rev-vdW-DF2 predicts that Ru(dmbd) adsorbed on Ru/Si-terminated CsCl-type RuSi(110) precovered with 14.4 Si per nm² (0.97 nm² cell, dmbd: 2,3-dimethylbutadiene) has a shortest interfacial Ru–Si bond, adsorbate Ru to surface Si of 2.35 Å, a longest Ru–C bond in the adsorbed species of 2.24 Å and a maximum C–C bond distance in the adsorbate of 1.50 Å.